Calculated properties

[rev-vdW-DF2//r2SCAN+rVV10] α-cristobalite SiO2(101) surface with 4.9 Cl atoms per nm², reaction Cl* + BuSH → SBu* + HCl (BuSH = butanethiol), 1.63 nm² supercell (remark: r2SCAN+rVV10 missed its lab check on barriers): activation barrier relative to the adsorbed state = 1.35 eV, energy of the transition state with respect to the separated reactants = 0.98 eV